Simulation summary

formula & space group & theory & result \\
\hline
AlFeH$_{3}$ & Cmcm, No. 63 & r²SCAN+rVV10 & energy above hull 86 meV/atom; cohesive energy 3.17 eV/atom; density 3.95 g/cm³ \\
Pu2Se3 & Pnma & r²SCAN+rVV10 & nearest neighbours (Pu–Se) 2.91 Å \\
FeRu5Ga4 & P4/mmm & DFT-r2SCAN & log moment slope with log volume 1.09; hydrostatic bulk modulus 228 GPa \\
K2AgPS4 & P-1 & r²SCAN+rVV10 & electron density of states mass 2.1 m_e; effective density of conduction states at 300 K 7.4e+19 per cm³; distance to the next conduction band 0.15 eV; hole mass 1.6 m_e; hole density of states mass 2.2 m_e; effective density of valence states at 300 K 8.3e+19 per cm³ \\